Computed values

LAK on r2SCAN geometries run on amorphous phase of In-Ga-Zn-O with 3:1:2 cation stoichiometry, In atom (with a share of the trapped electrons; neighbours O at 2.06, 2.09 and 2.15 Å; nearest metal In at 2.92 Å; 1.46 Å from the defect) at an O vacancy (charge 0; the missing O was bonded to 3 In and 1 Ga; nearest metals In at 1.5 Å, Ga at 1.8 Å, In at 2.3 Å, In at 2.4 Å and Zn at 3.0 Å) (remark: such values missed their lab check, which had only other elements; a learned potential made the glass; it may ionize in a larger cell) finished: quadrupole coupling C_Q of ¹¹⁵In = 200 MHz, field-gradient asymmetry η = 0.46
r2SCAN+rVV10//rev-vdW-DF2 run on H₂* + I* → HI* + H* on Al₃Sc(111) (Al/Sc termination, precovered with 6.0 I per nm²), in-plane cell area 1.16 nm² (remark: the same calculation in rev-vdW-DF2 missed its lab check on clean surfaces' barriers; the barrier may be too high, as the path starts above the reactants' lowest state; it binds differently on the clean surface) finished: energy of the transition state less that on the clean surface, both relative to the gas = 0.48 eV
rev-vdW-DF2//r2SCAN+rVV10 run on AlN(10-10), with one NH2 on each top Al and one H on each top N, reaction N-H* + AlH3(NMe3) → N-AlH2(NMe3)* + H2 (first ligand exchange), 0.93 nm² cell (remark: not checked against measurements; other bonds change too) finished: reaction energy (from the separated reactants to the separated products) = -1.69 eV, reaction energy (from the separated reactants to the adsorbed products, before desorption) = -1.75 eV, desorption energy of the gaseous product = 0.06 eV
LC-ωPBE-D3(BJ)/SMD//B3LYP-D4 with no outer waters and a literature proton hydration energy run on the aqueous half-reaction [VOF(OH)2] + H2O + e⁻ ⇌ [VOF(OH)2(H2O)]⁻ (remark: the same calculation in ωB97M-V/SMD missed its lab check; the method's mean absolute error on like measurements is 0.44 V) finished: standard reduction potential vs SHE = 0.33 V
HSE06 hybrid DFT run on bixbyite In2O3 (Ia-3), Pd on In's site, charge 0, spin 1/2, on the In site with 6 O at a mean 2.18 Å, about Ci symmetry, nucleus: In with 6 O at 2.12 to 2.23 Å, 3.81 Å from the atom with the most spin, mean of 2 alike (remark: the isotropic part lacks core polarization) finished: principal ¹¹⁵In hyperfine value (smallest in size) = 6.87 MHz, principal ¹¹⁵In hyperfine value (middle in size) = 7.27 MHz, principal ¹¹⁵In hyperfine value (largest in size) = 8.28 MHz
PBEsol on HSE06 geometries run on monoclinic gallium(III) oxide, complex formed by Zn on the Ga site and Ca on the Ga site, charge -1, spin 1/2, on the Ga site with 4 O at a mean 1.84 Å and the Ga site with 6 O at a mean 2.00 Å, about C1 symmetry, nucleus: Ga with 4 O at 1.81 to 1.86 Å, 1.86 Å from the atom with the most spin (remark: the isotropic part lacks core polarization) finished: isotropic ⁶⁹Ga hyperfine coupling a = -63.0 MHz, axial ⁶⁹Ga hyperfine coupling b (A∥ = a + 2b) = -1.23 MHz
DD-r2SCAN run on silicon (Si), complex formed by the Li interstitial and Au at a substitutional site, ground-state configuration in each charge state (remark: the spin is unsure) finished: lowest principal value of the elastic dipole (positive if it expands the crystal) (charge 0) = 2.8 eV, middle principal value of the elastic dipole (positive if it expands the crystal) (charge 0) = 2.8 eV, highest principal value of the elastic dipole (positive if it expands the crystal) (charge 0) = 10.9 eV
r2SCAN with semicore states run on amorphous Ga-Zn oxide (Ga:Zn = 1:2), O atom (bonded to 1 Ga and 2 Zn at 1.87 to 2.06 Å), defect-free, quenched sample 7 (remark: such values missed their lab check; a learned potential made the glass) finished: quadrupole coupling C_Q of ¹⁷O = -3.10 MHz
r2SCAN+rVV10 run on shorted capacitor of wurtzite Al₀.₆₇Sc₀.₃₃N (0001) between a platinum (111) bottom electrode and a tungsten (110) top electrode, 8 cation planes thick, ordered alloy with zigzag chains of the rarer cation, fcc Pt and bcc W strained to fit the film, abrupt single-domain model, polarized toward the top interface, at the interface that the polarization points away from (remark: not checked against measurements; an electrode reconstructed) finished: areal density of contacts from the film's Al to the electrode's Pt = 21.7 per nm², shortest length of contacts from the film's Al to the electrode's Pt = 3.01 Å, mean length of contacts from the film's Al to the electrode's Pt = 3.04 Å
LAK on r2SCAN geometries run on Ga-Zn-O in the amorphous phase (Ga:Zn at. ratio 2:1), Ga atom (bonded to 4 O at 1.84 to 1.88 Å), melt-quench model no. 5, without defects (remark: such values missed their lab check; a learned potential made the glass) finished: quadrupole coupling C_Q of ⁷¹Ga = 33.0 MHz
RPBE on rescaled r2SCAN geometries run on cubic copper (Cu) (Fm-3m), decohesion at a (100) layer of tellurium atoms substituting for copper, Γ_Te = 3.92 nm⁻² (1 per 4 primitive 2D cells), cell charge q = 0, cleaved between atomic planes spaced by 1.79 Å (remark: not checked against measurements) finished: relaxed work of separation (both faces together) = 1.228 J/m²
r2SCAN with HSE06 band edges + a hydrogenic model with r2SCAN's band mass run on B3 aluminum phosphide, K interstitial, optimal growth conditions for doping, K at -0.47 eV on a chemical-potential scale where the pure element is 0 (remark: a lower state may be missing; not checked against measurements) finished: formation energy with Fermi level at valence band top (charge 0) = 4.93 eV
DFT (PBEsol) run on beta-Si3N4 (P63/m), K on Si's site, charge -3, K relaxed off the site, like an interstitial beside a vacancy (remark: its small supercell probably lowers the symmetry) finished: distance from K to N (the nearest N among the neighbors of K and of its starting site) = 2.42 Å, distance from K to N (the 2nd nearest N among the neighbors of K and of its starting site) = 2.54 Å, distance from K to N (the 3rd to 4th nearest N among the neighbors of K and of its starting site) = 2.61 Å, distance from K to N (the 5th nearest N among the neighbors of K and of its starting site) = 4.14 Å
r2SCAN+rVV10//rev-vdW-DF2 run on reaction Ru(acac)2(CO)2* + O* → Ru(acac)(CO)2* + CH3C(O)2CHC(CH3)O* on Ru(0001) precovered with 5.0 O per nm², 1.59 nm² cell, acac: acetylacetonate (remark: the same calculation in rev-vdW-DF2 missed its lab check on clean surfaces' barriers; a lower path, on which other bonds change too, may exist; only an estimate, as no saddle converged) finished: activation barrier from the separately adsorbed reactants = 1.48 eV
PBEsol ΔSCF on r2SCAN+rVV10 geometries run on (001)-oriented monoclinic HfO₂ after surface hydroxylation (7.6 × 10¹⁴ OH/cm² in bridging sites), Cl atom (bonded to Mo, and to Hf of the surface; accepting an H bond from O) of intact adsorbed MoO2Cl2, adsorbed at an areal density of 0.95/nm² (remark: its lab check passed, but had no case like this) finished: core-level Cl 2p3/2 binding energy (from the vacuum level of the adsorbate-free surface, calibrated to one measured line) = 203.55 eV
harmonic transition-state theory on r2SCAN+rVV10//rev-vdW-DF2 run on the reaction Ir(EtCp)(CO)2* → Ir(cyclo[C(CHCH3)CHCHCHCH])(CO)2* + H* on Ir(111) (remark: the same calculation in rev-vdW-DF2 missed its lab check on barriers; an adsorbate's ring lies on the surface, and has nearly left its metal) finished: log10 of the forward rate constant in s⁻¹ (200 °C) = 8.2, log10 of the forward rate constant in s⁻¹ (300 °C) = 9.1, log10 of the forward rate constant in s⁻¹ (400 °C) = 9.7, log10 of the backward rate constant in s⁻¹ (300 °C, per site at unit coverages) = 1.2
LDA on r2SCAN+rVV10 geometries run on MFM capacitor at V = 0 (film: Pca21 Hf₀.₅Zr₀.₅O₂ (001), both electrodes: Mo (110)), 8 cation planes thick, ordered alloy, bcc Mo strained to the oxide's in-plane lattice, abrupt single-domain model, P relative to fluorite (cubic), top Mo electrode with its interface plane replaced by Ti, P toward the top interface (remark: the same calculation in HSE06 missed its lab check; a band edge is near the Fermi level in r2SCAN+rVV10, so carriers may spill into the film; electrons in the film probably pin an interface's barrier) finished: electron barrier (interface that the polarization points away from) = 1.17 eV, electron barrier (interface that the polarization points toward) = 0.24 eV, hole barrier (interface that the polarization points away from) = 2.79 eV, hole barrier (interface that the polarization points toward) = 3.72 eV
HSE06 ΔSCF on r2SCAN+rVV10 geometries run on bare wurtzite ZnO(10-10), F atom (bonded to 2 Zn of the surface) of the adsorbed product of the step WF6 → WF5* + F*, coverage 0.75 per nm² (remark: not checked against measurements; the product may have lower forms) finished: core-level F 1s binding-energy shift (relative to F bonded to W in gaseous WF6) = -4.58 eV
DD-PBE0 on HSE06 geometries run on 4H-SiC (P63mc), F on C's site next to P on C's site, 4H polytype, charge +1, spin 1/2, on the quasi-cubic site of C and the quasi-cubic site of C, about C1 symmetry finished: net spin on all the C atoms = 0.25 electrons, net spin on all the F atoms = 0.06 electrons, net spin on all the P atoms = 0.02 electrons, net spin on all the Si atoms = 0.67 electrons
rev-vdW-DF2 run on a-InGaZnO₄ (6.9 OH/nm²), band of the rock of CH3 bonded to C (mixed with the twist of CH2 bonded to C and Zn; the lower in wavenumber of 2 such; 2 modes per cell) at the reacting site after the step O-H* + ZnEt2 → O-ZnEt* + C2H6, in-plane cell area of 1.2 nm² (remark: not checked against measurements; one small patch, and a learned potential made the glass; the product may have lower forms) finished: infrared intensity (per cell, field normal to the surface) = 0.9 km/mol
r2SCAN meta-GGA run on 3C-SiC (F-43m) containing 1.5×10²¹ cm⁻³ of substitutional Be_Si (3.12% of the Si sublattice), periodic dopant array, charge state q = 0, cell fixed to the undoped r2SCAN lattice, local symmetry 3m, no SOC (remark: not checked against measurements; another form is close in energy, and other methods may prefer it; its carriers are neither clearly free nor bound; the valence band edge is ill-defined) finished: shift on doping of the fourth-lowest level into which the valence band edge splits (minority spin) = 0.963 eV, spectral weight of the fourth-lowest level into which the valence band edge splits (minority spin) = 10 %
ωB97X-D3(BJ) run on the gas-phase protolysis BCl(CH3)2 + HCl → BCl2CH3 + CH4 finished: activation entropy at 298 K and 1 bar (from separated reactants, singlet path) = -155.1 J/(mol K), zero-point contribution to the activation enthalpy (from separated reactants, singlet path) = 4.3 kJ/mol
r2SCAN+rVV10 run on α-cristobalite SiO2(101) with 4.9 single silanols per nm², band of the umbrella of CH3 bonded to N (4 modes per cell) at the reacting site after the step Hf-O-H* + SiH(NMe2)3 → Hf-O-SiH(NMe2)2* + HNMe2 (earlier: HfCl4 binds at O-H and loses Cl as HCl, then H2O replaces the grafted group's Cl with OH, releasing HCl (three times)), 1.6 nm² cell (remark: not checked against measurements; the product may have lower forms) finished: infrared intensity (per cell, field normal to the surface) = 0.9 km/mol
DFT (PBEsol) run on hydroxylated α-Al2O3(0001), with 15.3 bridging OH per nm², band of the Mo-F stretch of F bonded to Mo (the lower in wavenumber of 2 such; one mode per cell) at the reacting site after the step O-H* + MoF6 → O-MoF5* + HF, 1.4 nm² cell (remark: not checked against measurements; the product may have lower forms; less sure, as it couples to atoms that were held) finished: infrared intensity (per cell, field normal to the surface) = 9.4 km/mol
r2SCAN with semicore states run on amorphous phase of In-Ga-Zn-O with 2:1:3 cation stoichiometry, Ga atom (bonded to 5 O at 1.89 to 2.03 Å), melt-quench model no. 4, without defects (remark: such values missed their lab check; a learned potential made the glass) finished: quadrupole coupling C_Q of ⁷¹Ga = 23.7 MHz
r2SCAN ΔSCF on r2SCAN+rVV10 geometries run on clean (001) face of TiSi₂ in the C54 structure, C atom (bonded to 3 H and N; C-N 1.46 Å; one of 5 alike) of intact adsorbed SiH(NMe2)3, adsorbed at an areal density of 0.64/nm² (remark: not checked against measurements; the thin slab distorts; the surface is metastable, as it has a lower form) finished: initial-state part of the C 1s shift (relative to C bonded to 3 H and N in gaseous SiH(NMe2)3, after adding the adsorbate-free surface's work function) = 0.83 eV
r2SCAN ΔSCF on HSE06 geometries run on all-amorphous ZrO₂-on-Al₂O₃ stack, O atom (bonded to 3 Zr at 2.00 to 2.10 Å; 2.5 Å from the defect's centre; 1.5 Å into the amorphous ZrO2 from the interface) at an O vacancy (charge 0; 1.9 Å into the amorphous ZrO2 from the interface) in a stack (remark: atoms' shifts narrowly missed their lab check; one small model of the interface) finished: core-level O 1s binding-energy shift (relative to the mean line inside the amorphous ZrO2 without the defect) = 0.25 eV
LAK on r2SCAN geometries run on In-Zn-O in the amorphous phase (In:Zn at. ratio 1:1), metal with a share of the trapped electrons at an O vacancy (charge 0) (remark: such values missed their lab check, which had only other elements; a learned potential made the glass; some sites may ionize in a larger cell; some sites aren't minima in HSE06; some sites include a lasting rearrangement of the glass) finished: size of the quadrupole coupling C_Q of ¹¹⁵In (mean over the 6 sites where it's bonded to 5 O) = 183 MHz
r2SCAN with half a core hole run on In-Zn-O in the amorphous phase (In:Zn at. ratio 5:1), O atom (of a hydroxyl; neighbours Zn at 1.96 Å (which has 4 O), In at 2.21 Å (6 O), In at 2.39 Å (6 O); H at 1.009 Å; 1.01 Å from the defect) at interstitial H (charge +1; as a hydroxyl; nearest metals Zn at 2.4 Å, In at 2.6 Å, In at 2.7 Å, In at 2.8 Å and Zn at 2.8 Å) (remark: such values missed their lab check; a learned potential made the glass) finished: shift of the onset of the O K-edge absorption (relative to the same atom without the defect) = 2.27 eV, shift of the centroid of the O K-edge absorption (relative to the same atom without the defect) = 1.73 eV
rev-vdW-DF2 run on bare Rh(111) surface, ordered monolayer of the phosphonic acid C10H6F17O3P (R-PO(OH)2 → RPO3* + H2, R = 1H,1H,2H,2H-perfluorodecyl), 1-molecule cell, 2.3 molecules/nm² finished: number of gauche bonds in the tails = 0 per cell, mean number of bonds to the surface = 3 per molecule, mean bond length from the molecule's O to the surface's Rh = 2.06 Å
optB86b-vdW run on a bilayer of BiTeI (Te-Bi-I from the bottom) on BiTeI (I-Bi-Te from the bottom) in AcB AcB stacking, sites lettered from the bottom, anions in capitals (remark: not checked against measurements) finished: interlayer shear mode of rigid layers = 16.6 cm-1, interlayer breathing mode of rigid layers = 21.5 cm-1
PBEsol on r2SCAN geometries run on Ru2Al3 (I4/mmm), Ti migration by the vacancy mechanism, on Ru's site, paired with a vacancy of Ru (remark: not checked against measurements; a structure wasn't relaxed in its final electronic state; an upper bound; activation energies built on it missed their lab check) finished: migration barrier (within the (001) plane) = 3.12 eV, upper bound on the migration barrier (in all three dimensions) = 8.04 eV, top of the highest hop in which the guest moves (above the lowest guest-vacancy pair) = 1.82 eV